Calculated properties

compound	case	theory	closest N(ads)–Rh(surf) contact [Å]	intra-adsorbate N–N bond length [Å]	nitrogen–oxygen bond length in the adsorbate [Å]
N2O adsorbed on Rh(111) already carrying 9.9 CO adsorbates per square nanometre	1.01 nm² cell	rev-vdW-DF2	2.06	1.14	1.18